- threefold vacancy beside Ti in HfO2 at Δμ(O) = −4 eV: VASP (HSE06 single points, Freysoldt) depth of the first electron 2.26 eV, optical depth of the first electron 3.38 eV, correlation energy U 0.222 eV, binding energy 0.456 eV
- four-coordinate vacancy next to Sn in ZrO<sub>2</sub> (Δμ(O) = −2 eV): VASP (HSE06 single points, Freysoldt) depth of the first electron 2.02 eV, relaxation energy of the first electron 1.81 eV, correlation energy U -0.717 eV
- Ga-doped Y<sub>2</sub>O<sub>3</sub> (isolated dopant, Δμ(O) = −2 eV): hybrid DFT (HSE06) depth of the first electron 0.479 eV, optical depth of the first electron 2.17 eV, correlation energy U -0.780 eV, binding energy 0.000 eV